DFT results

| crystal | symmetry | system | method | E(compound) − E(competing-phase mixture) in BEEF-vdW [meV/atom] |
|---|---|---|---|---|
| Ca₂Rh₂Sb | C2/c, #15 | compare: mixture | BEEF-vdW against the same mixture relaxed again | 28 |
| PrNiSb | P6₃/mmc, #194 | compare: mixture | BEEF-vdW against the same mixture relaxed again | -26 |